DFT results

Q: What does r²SCAN give for barium fluorotitanate (R-3m) (remark: has imaginary modes; without LO-TO splitting)?
A: The highest Γ-point phonon frequency is 617 cm-1.

Task: estimate the r²SCAN+rVV10 result for Sr₅Sb₂OS (P4/mmm) (remark: has imaginary modes; without LO-TO splitting).
Answer: highest Γ-point phonon frequency 345 cm-1

Q: What does r²SCAN give for Nb₂NiRuSn₂ (I-42d) (remark: without LO-TO splitting)?
A: The highest Γ-point phonon frequency is 248 cm-1.

Task: estimate the r²SCAN result for BaCa₄Cu₂N₄ (P4/ncc) (remark: without LO-TO splitting).
Answer: highest Γ-point phonon frequency 660 cm-1